First-principles data

MoCl₅* dissociation to MoCl₄* + Cl* on CH₃/Mo(110) with 7.1 CH₃ species/nm² (1.12 nm² cell) was studied in harmonic transition-state theory on RPBE//rev-vdW-DF2 (remark: the layer rearranges into a higher form than its reference, and a lower one may exist; may be too fast, as any rise to the separated fragments isn't counted), where its log10 of the reaction probability per collision from the gas (300 °C, if the layer doesn't block it) equals -21.3. the reaction Ru(PhEt)(chd)* → Ru(cyclo[CH2CHCHCHCHCH])(PhEt)* + H* on Ru(0001) precovered with 7.5 NH per nm² (1.59 nm² cell, PhEt: ethylbenzene, chd: 1,3-cyclohexadiene) was studied in harmonic transition-state theory on optB88-vdW//rev-vdW-DF2 (remark: the same calculation in rev-vdW-DF2 missed its lab check on clean surfaces' barriers; any barrier to entering the layer is left out; may be too fast, as any rise to the separated fragments isn't counted), where its log10 of the reaction probability per collision from the gas (300 °C, if the layer doesn't block it) equals -2.1.